Calculated properties

DFT-PBE gives La3NbO7 [Cmcm, #63] (-4.5% axial strain along [100] at fixed cross-section) a mean distance to the nearest neighbour of 2.144 Å, a shortest distance from La to its first shell of neighbours of 2.316 Å and a longest distance from La to its first shell of neighbours of 2.654 Å.

DFT-PBE predicts that BeZn2 [Amm2] (+1% biaxial strain in the (100) plane, other dimensions held) has a mean distance to the nearest neighbour of 2.532 Å, a shortest distance from Zn to its first shell of neighbours of 2.499 Å and a longest distance from Zn to its first shell of neighbours of 2.927 Å.